Simulation summary

RhRuCr2 [Pmmn] by DFT-r2SCAN => electrons per atom (filled shells, Cr 3d) 4.9, band centre from the Fermi level (filled shells, Cr 3d) -2.10 eV, electrons per atom (filled shells, Ru 4d) 7.4, band centre from the Fermi level (filled shells, Ru 4d) -2.63 eV, electrons per atom (filled shells, Rh 4d) 8.3, band centre from the Fermi level (filled shells, Rh 4d) -3.02 eV
FeHf2Ge2 [C2/m] by DFT-r2SCAN => electrons per atom (filled shells, Hf 5d) 3.1, band centre from the Fermi level (filled shells, Hf 5d) -2.51 eV, electrons per atom (filled shells, Fe 3d) 6.9, band centre from the Fermi level (filled shells, Fe 3d) -2.41 eV, electrons per atom (filled shells, Ge 4s) 1.3, band centre from the Fermi level (filled shells, Ge 4s) -9.74 eV
MoCrLaO6 [P-31c] by r²SCAN+U => electrons per atom (filled shells, Mo 4d) 3.2, band centre from the valence band top (filled shells, Mo 4d) -5.33 eV, electrons per atom (filled shells, O 2p) 4.8, band centre from the valence band top (filled shells, O 2p) -3.33 eV
C6H6CuN2O4 [C2/c] by r²SCAN+rVV10 => electrons per atom (filled shells, Cu 3d) 9.2, band centre from the valence band top (filled shells, Cu 3d) -2.11 eV, electrons per atom (filled shells, C 2p) 2.3, band centre from the valence band top (filled shells, C 2p) -6.07 eV, electrons per atom (filled shells, O 2p) 4.8, band centre from the valence band top (filled shells, O 2p) -3.74 eV
Ga2AuMg8 [C2/m] by DFT-r2SCAN => electrons per atom (filled shells, Au 5d) 9.8, band centre from the Fermi level (filled shells, Au 5d) -5.36 eV, electrons per atom (filled shells, Ga 4s) 1.7, band centre from the Fermi level (filled shells, Ga 4s) -6.51 eV, electrons per atom (filled shells, Ga 4p) 3.9, band centre from the Fermi level (filled shells, Ga 4p) -2.49 eV
Ga4Zn2Ti3 [C2/m] by DFT-r2SCAN => electrons per atom (filled shells, Ga 4p) 2.7, band centre from the Fermi level (filled shells, Ga 4p) -3.85 eV
InZn3Ca2 [Cm] by DFT-r2SCAN => electrons per atom (filled shells, Zn 3d) 10, band centre from the Fermi level (filled shells, Zn 3d) -7.29 eV, electrons per atom (filled shells, In 5s) 1.6, band centre from the Fermi level (filled shells, In 5s) -5.61 eV, electrons per atom (filled shells, In 5p) 3.6, band centre from the Fermi level (filled shells, In 5p) -1.97 eV
TlP2 [P21/c] by r²SCAN+rVV10 => electrons per atom (filled shells, Tl 6s) 1.7, band centre from the valence band top (filled shells, Tl 6s) -5.28 eV, electrons per atom (filled shells, Tl 6p) 1.3, band centre from the valence band top (filled shells, Tl 6p) -3.49 eV, electrons per atom (filled shells, P 3p) 3.4, band centre from the valence band top (filled shells, P 3p) -4.33 eV
MgCu4Bi [F-43m] by DFT-r2SCAN => electrons per atom (filled shells, Cu 3d) 9.8, band centre from the Fermi level (filled shells, Cu 3d) -3.12 eV, electrons per atom (filled shells, Bi 6s) 1.9, band centre from the Fermi level (filled shells, Bi 6s) -11.27 eV, electrons per atom (filled shells, Bi 6p) 4.0, band centre from the Fermi level (filled shells, Bi 6p) -4.06 eV
ZnAu3Ca2Ge4 [P-4m2] by DFT-r2SCAN => electrons per atom (filled shells, Au 5d) 9.6, band centre from the Fermi level (filled shells, Au 5d) -5.30 eV, electrons per atom (filled shells, Zn 3d) 10, band centre from the Fermi level (filled shells, Zn 3d) -7.59 eV, electrons per atom (filled shells, Ge 4s) 1.7, band centre from the Fermi level (filled shells, Ge 4s) -8.58 eV
CsNa(NO3)2 [C2/c] by DFT-r2SCAN => electrons per atom (filled shells, Cs 5p) 6.0, band centre from the valence band top (filled shells, Cs 5p) -6.10 eV, electrons per atom (filled shells, N 2p) 1.8, band centre from the valence band top (filled shells, N 2p) -7.73 eV, electrons per atom (filled shells, O 2p) 4.5, band centre from the valence band top (filled shells, O 2p) -2.97 eV
RhNb2Ti [P4mm] by DFT-r2SCAN => electrons per atom (filled shells, Ti 3d) 2.8, band centre from the Fermi level (filled shells, Ti 3d) -1.66 eV, electrons per atom (filled shells, Nb 4d) 4.2, band centre from the Fermi level (filled shells, Nb 4d) -2.08 eV, electrons per atom (filled shells, Rh 4d) 8.3, band centre from the Fermi level (filled shells, Rh 4d) -3.24 eV
Al3Ni2Zr [P6/mmm] by DFT-r2SCAN => electrons per atom (filled shells, Zr 4d) 3.0, band centre from the Fermi level (filled shells, Zr 4d) -2.20 eV, electrons per atom (filled shells, Ni 3d) 8.9, band centre from the Fermi level (filled shells, Ni 3d) -2.33 eV, electrons per atom (filled shells, Al 3p) 2.5, band centre from the Fermi level (filled shells, Al 3p) -3.82 eV
FeBiSr2O6 [P21/c] by r²SCAN+U => electrons per atom (filled shells, Bi 6s) 1.0, band centre from the valence band top (filled shells, Bi 6s) -9.46 eV, electrons per atom (filled shells, Bi 6p) 1.1, band centre from the valence band top (filled shells, Bi 6p) -4.55 eV, electrons per atom (filled shells, Fe 3d) 5.6, band centre from the valence band top (filled shells, Fe 3d) -5.92 eV
Li2Cu2PaTe4 [C2/m] by r²SCAN+rVV10 => electrons per atom (filled shells, Cu 3d) 9.8, band centre from the valence band top (filled shells, Cu 3d) -3.14 eV, electrons per atom (filled shells, Pa 6d) 2.9, electrons per atom (filled shells, Pa 5f) 1.8, band centre from the valence band top (filled shells, Pa 5f) -1.28 eV, electrons per atom (filled shells, Te 5s) 1.7
Al5PtSc [P4/mmm] by DFT-r2SCAN => electrons per atom (filled shells, Sc 3d) 2.2, band centre from the Fermi level (filled shells, Sc 3d) -2.36 eV, electrons per atom (filled shells, Pt 5d) 9.0, band centre from the Fermi level (filled shells, Pt 5d) -5.28 eV, electrons per atom (filled shells, Al 3p) 2.2, band centre from the Fermi level (filled shells, Al 3p) -4.06 eV
MgCaSrCl6 [P-31c] by r²SCAN+rVV10 => electrons per atom (filled shells, Cl 3p) 5.8, band centre from the valence band top (filled shells, Cl 3p) -1.18 eV
RuLa2Sr2LiO8 [Imm2] by DFT-r2SCAN => electrons per atom (filled shells, O 2p) 5.0, band centre from the valence band top (filled shells, O 2p) -2.45 eV
AgBiO5Se [C2/c] by DFT-r2SCAN => electrons per atom (filled shells, Se 4p) 1.4, band centre from the valence band top (filled shells, Se 4p) -8.00 eV, electrons per atom (filled shells, O 2p) 4.8, band centre from the valence band top (filled shells, O 2p) -4.55 eV
YScCTe [P-6m2] by DFT-r2SCAN => electrons per atom (filled shells, Te 5p) 4.6, band centre from the Fermi level (filled shells, Te 5p) -3.21 eV
ordered Zr0.5Ti0.5As [P63mc] by DFT-r2SCAN => electrons per atom (filled shells, As 4p) 3.8, band centre from the Fermi level (filled shells, As 4p) -3.75 eV
YHfSn [P4/nmm] by DFT-r2SCAN => electrons per atom (filled shells, Sn 5p) 3.2, band centre from the Fermi level (filled shells, Sn 5p) -2.32 eV
Ni5HfP4 [Immm] by DFT-r2SCAN => electrons per atom (filled shells, Hf 5d) 3.3, band centre from the Fermi level (filled shells, Hf 5d) -3.60 eV, electrons per atom (filled shells, Ni 3d) 8.8, band centre from the Fermi level (filled shells, Ni 3d) -2.42 eV, electrons per atom (filled shells, P 3p) 3.8, band centre from the Fermi level (filled shells, P 3p) -4.87 eV
Mg2Se3O8 [C2/c] by DFT-r2SCAN => electrons per atom (filled shells, Se 4p) 2.1, band centre from the valence band top (filled shells, Se 4p) -4.61 eV, electrons per atom (filled shells, O 2p) 5.0, band centre from the valence band top (filled shells, O 2p) -2.53 eV